Compound & Space group & System & Method & Remark & Result \\
\hline
Cd$_{2}$Sn$_{2}$AsSb$_{3}$ & C2, no. 5 & -2.25% biaxial strain in the (100) plane & r2SCAN & - & E$_{strain}$ 6.286 meV atom⁻¹; mean biaxial stress (tension positive) -1.346 GPa \\
C8H18N4O6 & P21/c & at 1 GPa & N12 & - & electron band mass 5.06 mₑ \\
PbZnSeTe & Cc, no. 9 & - & LDA & doubtful: it includes the strain energy of another functional's geometry & E$_{f}$ -0.36 eV atom⁻¹ \\
sodium lithium zinc sulfide (NaLiZnS$_{2}$) & P3m1, no. 156 & - & PET-OMat-S (machine-learned potential) & - & incompressibility 40 GPa \\
GeMg$_{4}$O$_{5}$ & I4/mmm, no. 139 & at 20 GPa & PBEsol & doubtful & n at 589 nm 2.034; imaginary part of the refractive index at 589 nm 0.479 \\
rubidium ytterbium selenide (RbYbSe$_{2}$) & R$\bar{3}$m, no. 166 & - & r2SCAN & - & V/N 29.6 Å3/atom \\
CdAsI & P2$_{1}$/m, no. 11 & +3% biaxial strain in the (001) plane, other dimensions held & TASK & - & density of electronic states g(E) within roughly 0.2 eV on either side of the Fermi level 0.192 states/eV per atom \\
tetragonal strontium tin oxide & I4/mcm, no. 140 & -3% biaxial strain in the (001) plane & r2SCAN & doubtful & directionally averaged hole effective mass (harmonic mean) 1.594 mₑ \\
intermetallic LaAu$_{2}$Cd$_{2}$ & I4/mmm, no. 139 & - & AM05 & - & V/N 22.5 Å3/atom \\
intermetallic Zr$_{4}$Cu & C2/m, no. 12 & - & PET-OMAD-S (machine-learned potential) & - & frequency of the lowest Γ-point optical mode (negative values denote imaginary frequencies) 72.45 cm^-1 \\
Si$_{9}$C$_{7}$ & R3m, no. 160 & at 0.5 GPa & rev-vdW-DF2 & doubtful & density of electronic states g(E) within roughly 0.4 eV on either side of the Fermi level 0.227 states/eV per atom \\
palladium molybdenum oxide (PdMoO$_{4}$) & P2/c, no. 13 & - & r2SCAN & - & E$_{f}$ -1.49 eV atom⁻¹ \\
ScSeS & P$\bar{1}$, no. 2 & - & LDA & - & Voigt–Reuss–Hill shear modulus 38.86 GPa; modulus of elasticity (Hill average) 97.55 GPa; VRH Poisson's ratio 0.255; polycrystalline longitudinal sound velocity 5.200 km s⁻¹; shear sound speed (polycrystalline) 2.981 km s⁻¹; Debye temperature from elastic wave velocities 364.8 K \\
Mg$_{4}$Ge$_{3}$Se$_{5}$Te$_{2}$ & R3m, no. 160 & -3% biaxial strain in the (0001) plane, other dimensions held & HSE06 & - & mean distance to the closest neighbouring atom 2.747 Å; minimum distance from Se to its nearest neighbors 2.709 Å; maximum distance from Se to its first-shell neighbors 2.782 Å \\
magnesium silver tin selenide (MgAg$_{2}$SnSe$_{4}$) & I$\bar{4}$2m, no. 121 & - & LDA & - & V/N 26.5 Å3/atom \\
Ga4PBi3 & R3m & - & r2SCAN & - & ρ 6.727 g/cc; mean distance to the closest neighbouring atom 2.597 Å; a 4.336 Å; lattice constant c 42.61 Å; mean bond length between the P site and its 4 nearest neighbours 2.523 Å \\
intermetallic Ti$_{4}$CoAl$_{3}$ & Cm, no. 8 & +1% biaxial strain in the (001) plane, other dimensions held & SOGGA11 & - & density of electronic states g(E) within roughly 0.2 eV on either side of the Fermi level 0.977 states/eV per atom \\
C$_{14}$H$_{24}$Sn$_{2}$ & C2/m, no. 12 & - & r2SCAN+D3(BJ) & - & V/N 10.6 Å3/atom \\
magnesium cadmium zinc telluride (Mg$_{3}$Cd$_{2}$ZnTe$_{6}$) & P$\bar{4}$m2, no. 115 & - & PET-OMAD-S (machine-learned potential) & - & E$_{f}$ -0.60 eV atom⁻¹ \\
Sn$_{3}$Si$_{6}$C & Imm2, no. 44 & +1% biaxial strain in the (001) plane & HSE06 & - & calculated bandgap energy 0.00 eV \\
ruthenium palladium phosphide (RuPdP) & F$\bar{4}$3m, no. 216 & - & HSE06 & - & V/N 14.0 Å3/atom \\
Y$_{2}$CrMoCSi$_{2}$ & Cm, no. 8 & - & r2SCAN & - & density of electronic states g(E) within roughly 0.2 eV on either side of the Fermi level 0.307 states/eV per atom \\
VSCl & C2/m, no. 12 & -2.4% uniaxial strain along [010] & r2SCAN+D3(BJ) & - & maximum distance from S to its first-shell neighbors 2.273 Å; average lateral strain 0.502 % \\
intermetallic W$_{6}$IrRh & Pm$\bar{3}$, no. 200 & - & PBEsol & - & V/N 15.3 Å3/atom \\